Computed values

rev-vdW-DF2 predicts that an interstitial F atom beneath the NiSi<sub>2</sub>(111) surface with Si termination (the most weakly bound atom of an adsorbed layer of 9.8 F atoms/nm² (5 per cell), with the others left on the surface, most stable site 2.58 to 5.16 Å deep) has a largest displacement of a host atom (in the cell, from all its F atoms together) of 0.94 Å and a strain energy of the host lattice (in the cell, from all its F atoms together) of 1.22 eV. rev-vdW-DF2 predicts that an adsorbed N atom on NbSi<sub>2</sub>(10-12) with Si termination (the most weakly bound atom of an adsorbed layer of 4.9 N atoms/nm² (5 per cell), with the others left on the surface, most stable site) has a largest displacement of a host atom (in the cell, from all its N atoms together) of 1.01 Å and a strain energy of the host lattice (in the cell, from all its N atoms together) of 3.11 eV. rev-vdW-DF2 predicts that the N/Ru(10-11) penetration TS (the most weakly bound atom of an adsorbed layer of 10.6 N atoms/nm² (7 per cell), with the others left on the surface, between its most stable site on the surface and that up to 2.15 Å deep) (remark: the highest saddle may be that of a move along the surface) has a largest displacement of a host atom (in the cell, from all its N atoms together) of 0.27 Å and a strain energy of the host lattice (in the cell, from all its N atoms together) of 1.67 eV. rev-vdW-DF2 gives subsurface interstitial O under the Ti(0001) surface (1.9 O atoms/nm², most stable site 2.15 to 4.3 Å deep) (remark: magnetic, but relaxed without spin) a largest displacement of a host atom of 0.11 Å and a strain energy of the host lattice of 0.06 eV.